NbWSSe3 [P3m1]; GFN1-xTB (tight binding) (remark: without LO-TO splitting); maximum zone-center phonon frequency (no LO-TO splitting) 402 1/cm
CaAlGaTe₄ [Ama2]; DFT-HSE06; calculated VBM–CBM gap 1.49 eV
Ta [Im-3m], -1.5% biaxial strain in the (111) plane, other dimensions held; DFT-HSE06; calculated VBM–CBM gap 0.00 eV; vs observed: unstrained Ta (Im-3m): band gap = 0 eV (a metal, no gap)
Fe₆Ga₃AlV₂ [Immm]; DFT-r2SCAN (remark: doubtful); net magnetic moment μ 0.09 Bohr magnetons per atom